DFT results

formula & symmetry & system & theory & ionization potential [eV] \\
\hline
trigonal KScSe$_{2}$ & P-3m1, no. 164 & (11-20) facet, 13.7 Å film & r²SCAN & 4.62 \\